First-principles data

Compound & Symmetry & Case & Method & Work function [eV] \\
\hline
Nb$_{4}$Ta$_{2}$CN$_{5}$ & #12 & (100) surface, 5.6 Å film & MS-B86bl & 3.23 \\